Calculated properties

| compound | space group | method | result |
|---|---|---|---|
| Hf₂LiK₃Te₆ | No. 12 | r²SCAN+rVV10 | field gradient Vzz (Li) -0.012 ×10²¹ V/m²; field gradient's asymmetry (Li) 0.40; quadrupole coupling size (Li) 0.012 MHz; highest NQR line (Li) 0.006 MHz; field gradient Vzz (Hf) -1.41 ×10²¹ V/m²; field gradient's asymmetry (Hf) 0.20 |
| Al₈Mg₃ | No. 12 | DFT (r2SCAN) | plasma frequency 8.93 eV; rms Fermi velocity 11.9 ×10⁵ m/s; resistivity times mean free path 7.70 ×10⁻¹⁶ Ω m²; lowest plasma frequency 8.62 eV; highest plasma frequency 9.15 eV; resistivity times mean free path along best axis 7.42 ×10⁻¹⁶ Ω m² |